DFT results

ligand-exchange pathway from In(CH3)3 + AlI3 to In(CH3)2I + Al(CH3)I2 in the gas phase
functional: PW6B95-D3(BJ)//ωB97X-D3(BJ)
remark: not checked against measurements
heat of reaction ΔH at 298 K: -54.4 kJ mol⁻¹

gas-phase oxidative addition Rh(EtCp) + SiH2Cl2 → Rh(SiH2Cl)(EtCp)Cl
functional: PW6B95-D3(BJ)//ωB97X-D3(BJ)
remark: the same calculation in ωB97M-V missed its lab check on transition metals' reaction enthalpies
heat of reaction ΔH at 298 K: -178.0 kJ mol⁻¹

gas-phase reaction CH3C(CH2)CH3 → CH3C(CH2)CH2 + H
functional: r2SCAN-D4//PBE0-D3(BJ)
ΔH_rxn at 298 K: 346.5 kJ mol⁻¹

the gas-phase reaction ZnMe(NiPr2) → ZnHMe + iPrN=CMe2
functional: r2SCAN-D4//PBE0-D3(BJ)
remark: not checked against measurements
heat of reaction at 298 K (ΔH, negative if exothermic): 93.9 kJ mol⁻¹